DFT results

When the reaction Ir(EtCp)(chd)* → Ir(EtCp)* + chd* on Ir(111) precovered with 3.7 NH per nm² (1.61 nm² cell, chd: 1,3-cyclohexadiene) is calculated with harmonic transition-state theory on rev-vdW-DF2 (remark: this method missed its lab check on clean surfaces' barriers; the layer has a lower arrangement that the search missed; the search may have missed a lower arrangement of the layer; DFT didn't follow the whole path; may be too fast, as any rise to the separated fragments isn't counted), the log10 of the forward rate constant in s⁻¹ (200 °C) is -2.6, the log10 of the forward rate constant in s⁻¹ (300 °C) is 0.3, the log10 of the forward rate constant in s⁻¹ (400 °C) is 2.3 and the log10 of the reaction probability per collision from the gas (300 °C, if the layer doesn't block it) is -9.8.
We ran harmonic transition-state theory on r2SCAN+rVV10//rev-vdW-DF2 on the reaction Rh(MeCp)(chd)* → Rh(chd)* + (MeCp)* on Rh(211) precovered with 7.9 O per nm² (1.78 nm² cell, chd: 1,3-cyclohexadiene) (remark: the same calculation in rev-vdW-DF2 missed its lab check on clean surfaces' barriers; the layer rearranges into a higher form than its reference, and a lower one may exist; an adsorbate's ring lies on the surface, and has nearly left its metal; the slab's lower magnetic state isn't used; may be too fast, as any rise to the separated fragments isn't counted) and found that its log10 of the forward rate constant in s⁻¹ (200 °C) is 10.9, its log10 of the forward rate constant in s⁻¹ (300 °C) is 11.3 and its log10 of the forward rate constant in s⁻¹ (400 °C) is 11.6.
When reaction of adsorbed Ni(tmeda)Cl2 with adsorbed AlH2 to give adsorbed Ni(tmeda)Cl and adsorbed AlH2Cl on Al-terminated NiAl(100) (tmeda: tetramethylethylenediamine) is calculated with harmonic transition-state theory on optB88-vdW//rev-vdW-DF2 (remark: the same calculation in rev-vdW-DF2 missed its lab check on barriers; the barrier may be too low, as DFT didn't follow the whole path; the barrier may be far too high, as the path may not begin at the reactant's lowest pose), the log10 of the forward rate constant in s⁻¹ (200 °C, per site at unit coverages) is 4.9, the log10 of the forward rate constant in s⁻¹ (300 °C, per site at unit coverages) is 6.5, the log10 of the forward rate constant in s⁻¹ (400 °C, per site at unit coverages) is 7.6 and the log10 of the backward rate constant in s⁻¹ (300 °C, per site at unit coverages) is 5.9.
When the reaction Ru(dmbd)(CO)3* + O* → Ru(CO)3* + CH3C(CH2)C(CH3)CH2O* on Ru(10-15) precovered with 5.9 O per nm² (1.69 nm² cell, dmbd: 2,3-dimethylbutadiene) is calculated with harmonic transition-state theory on optB88-vdW//rev-vdW-DF2 (remark: the same calculation in rev-vdW-DF2 missed its lab check on clean surfaces' barriers; the layer rearranges into a higher form than its reference, and a lower one may exist; the search may have missed a lower arrangement of the layer; only an estimate, as no saddle converged; may be too fast, as any rise to the separated fragments isn't counted), the log10 of the forward rate constant in s⁻¹ (200 °C, per site at unit coverages) is -3.4, the log10 of the forward rate constant in s⁻¹ (300 °C, per site at unit coverages) is 0.2 and the log10 of the forward rate constant in s⁻¹ (400 °C, per site at unit coverages) is 2.7.
We ran harmonic transition-state theory on RPBE//rev-vdW-DF2 on the reaction Mo(PhMe)2* → Mo(cyclo[C(CH2)CHCHCHCHCH])(PhMe)* + H* on Mo(110) precovered with 9.1 O per nm² (1.75 nm² cell) (remark: includes a transfer of charge that depends on the cell, and is probably overstated; the barrier may be too high, as the path starts above the reactants' lowest state; the layer rearranges into a higher form than its reference, and a lower one may exist) and found that its log10 of the forward rate constant in s⁻¹ (200 °C) is -11.7, its log10 of the forward rate constant in s⁻¹ (300 °C) is -7.5 and its log10 of the forward rate constant in s⁻¹ (400 °C) is -4.5.
When the reaction AlH(dmap)* → AlH* + dmap* on Al/Cu-terminated θ-CuAl2(101) (dmap: 1-dimethylamino-2-propoxide) is calculated with harmonic transition-state theory on r2SCAN+rVV10//rev-vdW-DF2 (remark: the same calculation in rev-vdW-DF2 missed its lab check on barriers; the surface itself rearranges; DFT didn't follow the whole path), the log10 of the forward rate constant in s⁻¹ (200 °C) is -1.6, the log10 of the forward rate constant in s⁻¹ (300 °C) is 0.8, the log10 of the forward rate constant in s⁻¹ (400 °C) is 2.5 and the log10 of the backward rate constant in s⁻¹ (300 °C, per site at unit coverages) is 6.3.
We ran harmonic transition-state theory on optB88-vdW//rev-vdW-DF2 on splitting of CH2C(C)CH* into CH2CC* + CH* on the mixed aluminum/ruthenium-terminated RuAl(110) surface (remark: the same calculation in rev-vdW-DF2 missed its lab check on barriers) and found that its log10 of the forward rate constant in s⁻¹ (200 °C) is 9.0, its log10 of the forward rate constant in s⁻¹ (300 °C) is 9.8, its log10 of the forward rate constant in s⁻¹ (400 °C) is 10.3 and its log10 of the backward rate constant in s⁻¹ (300 °C, per site at unit coverages) is 3.8.
We ran harmonic transition-state theory on rev-vdW-DF2 on the reaction Hf(NH2)F2* → HfF2* + NH2* on Hf/N-terminated HfN(100) (remark: this method missed its lab check on barriers) and found that its log10 of the forward rate constant in s⁻¹ (200 °C) is 1.2, its log10 of the forward rate constant in s⁻¹ (300 °C) is 3.2, its log10 of the forward rate constant in s⁻¹ (400 °C) is 4.5 and its log10 of the backward rate constant in s⁻¹ (300 °C, per site at unit coverages) is 9.0.